Crystal & Symmetry & System & Theory & Remark & Result \\
\hline
pristine Cu(111) & - & one impact of a neutral 25 eV H atom, impact along the surface normal, target point offset 0.1 Å from the highest Cu, initial lateral distances 0.10 Å to top Cu and 1.36 Å to subsurface Cu (2.1 Å deep), substrate temperature 0 K, depths referenced to the highest host atom, positive inward & r2SCAN molecular dynamics & the pseudopotentials make the closest collision's repulsion too high; one trajectory, not a mean; leaves out the loss to the electrons, which may be larger & ΔE$_{pot}$(t = 0.1 fs) -0.06 eV; ΔE$_{pot}$(t = 1 fs) -1.05 eV; ΔE$_{pot}$(t = 1.9 fs) -2.10 eV; ΔE$_{pot}$(t = 2.8 fs) 3.89 eV; ΔE$_{pot}$(t = 3.4 fs) 24.31 eV; ΔE$_{pot}$(t = 4.4 fs) -0.06 eV \\
splitting of CCCC* into 2 C2* on the IrSi(011) slab terminated by Si atoms (axes ordered b < a < c) & - & - & rev-vdW-DF2 & this method missed its lab check & activation energy from the adsorbed reactant 1.52 eV \\
BN & F-43m & interstitial Ta & DD-RSH-CAM & a lower state may be missing; spin-orbit coupling matters here, and is left out; less sure for a partly filled d or f shell; the guest may have taken a host atom's site; this method missed its lab check & (+4/+3) CTL above the VBM 1.59 eV; (+4/+3) CTL below the CBM 4.95 eV \\
O vacancy in the near-interface region of SiO$_{2}$ on polar-face GaN & - & depth 4.1 Å in a-SiO$_{2}$ from interface 2 with the N face (000$\bar{1}$) of GaN, site with 2 Si neighbours & DFT-r2SCAN & one site in one model; the same calculation in HSE06 missed its lab check & Fermi level position above the GaN VBM where the stable charge state changes between +2 and 0 0.36 eV \\